{"formula": "gas-phase reaction RuO4 + Si(NH2)4 → RuO3(NHSi(NH2)3)(OH)", "case": "second reactant: a molecular model of an amino group; surface modeled: silicon nitride", "xc": "transition-state theory with Eckart tunneling on ωB97M-V//ωB97X-D3(BJ)", "remark": "not checked against measurements; spin-contaminated; part of the path wasn't followed, so the barrier may be higher", "log10 of the rate constant in cm³ molecule⁻¹ s⁻¹ (100 °C, high-pressure limit)": -31.5, "log10 of the rate constant in cm³ molecule⁻¹ s⁻¹ (200 °C, high-pressure limit)": -27.8, "log10 of the rate constant in cm³ molecule⁻¹ s⁻¹ (300 °C, high-pressure limit)": -25.3, "log10 of the rate constant in cm³ molecule⁻¹ s⁻¹ (400 °C, high-pressure limit)": -23.5}
{"formula": "clean (2 × 1) Si(001) surface", "case": "band of the antisymmetric B-H stretch of BH2 bonded to Si (one mode per cell) at the reacting site after the step BH3(g) → BH2* + H* (at the two atoms of one dimer (bare Si and bare Si)), 2.4 nm² cell", "xc": "rev-vdW-DF2", "remark": "the product may have lower forms", "harmonic wavenumber [cm-1]": 2595}
{"formula": "gaseous MoCpMe", "case": "name: (cyclopentadienyl)(methyl)molybdenum", "xc": "B2GP-PLYP-D3(BJ)//ωB97X-D3(BJ)", "electronic energy of the quintet relative to the triplet [eV]": 0.43}
{"formula": "isolated W adatom on Cu(110)", "xc": "r²SCAN+rVV10", "remark": "the adatom is metastable, as it's lower once it enters or rearranges the surface; functionals disagree on its spin", "distance to the nearest Cu atom (at its lowest site) [Å]": 2.48, "height above the clean surface's outermost atom (at its lowest site) [Å]": 1.21, "Bader charge (at its lowest site) [e]": 0.30, "magnitude of its Hirshfeld spin moment (at its lowest site) [μB]": 2.78}
{"formula": "tetragonal (P42/nmc) phase of Hf₀.₅Zr₀.₅O₂ doped with Ba on 6.25% of cation sites, with 3.12% of the O sites vacant for charge compensation", "case": "clamped to the polar phase's (111) plane at +2% biaxial strain, in its own lowest orientation, one quasi-random Hf15Zr15Ba2O62 cell", "xc": "r²SCAN+rVV10", "remark": "the tetragonal cell is distorted, and is tetragonal only on average", "volume per cation site [Å³]": 34.94, "mean in-plane stress (positive if tensile) [GPa]": 5.0}
{"formula": "cyclo[CCHCH(O)CHCHCH]* + * → cyclo[CCCH(O)CHCHCH]* + H* over Rh(211)", "xc": "rev-vdW-DF2", "C-H distance in the transition state (breaking bond) [Å]": 1.54, "magnitude of the transition state's imaginary frequency (rigid slab) [cm-1]": 761, "net Bader charge on the adsorbate in the transition state [e]": -0.81, "zero-point correction to the forward barrier [eV]": -0.12}
{"formula": "HfSiO₄", "sg": "I4₁/amd", "case": "Si-site vacancy, net spin 1 μB at charge -1 and 2 μB at charge -2, in a metastable form at charge -2", "xc": "HSE06 hybrid DFT", "remark": "one charge is never the lowest (negative U)", "mass-weighted displacement ΔQ between the charge states (-1/-2) [amu^½ Å]": 3.68, "largest displacement of an atom between the charge states (-1/-2) [Å]": 0.17}
{"formula": "bare Ru(0001)", "case": "ordered monolayer of the phosphonic acid C2H7O3P (R-PO(OH)2 → RPO3H* + ½ H2, R = ethyl)", "xc": "BEEF-vdW on rev-vdW-DF2 geometries", "remark": "not checked against measurements; a small difference, which magnifies errors", "reaction energy per added molecule (on going from 3.17 to 3.97 per nm², negative if favourable) [eV]": -1.6, "reaction energy per added molecule (on going from 3.97 to 4.54 per nm², negative if favourable) [eV]": -1.4}
{"formula": "decomposition of surface-bound MoHOCl₂ to surface-bound MoOCl₂ and hydrogen adatom on Mo(110)", "xc": "harmonic transition-state theory on rev-vdW-DF2", "remark": "this method missed its lab check on barriers; a pose with a barely broken bond is lower; only an estimate, as no saddle converged", "log10 of the forward rate constant in s⁻¹ (200 °C)": 12.7, "log10 of the forward rate constant in s⁻¹ (300 °C)": 12.8, "log10 of the forward rate constant in s⁻¹ (400 °C)": 12.9}
{"formula": "one He atom on free-standing monolayer h-BN with a four-atom hole (one N and its three neighbours) whose 6 rim atoms each carry one H", "case": "in its physisorption well", "xc": "r²SCAN+rVV10", "distance from the sheet's mid-plane [Å]": 2.29, "lateral distance from the defect's centre [Å]": 0.93, "Bader charge of He [e]": -0.01, "shortest distance from the guest He to the sheet's H [Å]": 2.56, "shortest distance from the guest He to the sheet's N [Å]": 3.33, "largest displacement of an atom of the sheet [Å]": 0.02}
{"formula": "Ti", "sg": "P63/mmc", "case": "randomly placed interstitial C atoms, 12.0 per 100 lattice sites", "xc": "LDA on PBEsol geometries", "density of states at the Fermi level [states/(eV atom)]": 0.92}
{"formula": "aqueous [Ru(NH₃)(OH)(H₂O)₄]²⁺ ion", "case": "octahedral, doublet", "xc": "ωB97M-V/SMD//B3LYP-D4 with no outer waters", "Wiberg bond order from Ru to ammonia": 0.49, "Wiberg bond order from Ru to hydroxide": 0.80, "lowest Wiberg bond order from Ru to water": 0.27, "highest Wiberg bond order from Ru to water": 0.32}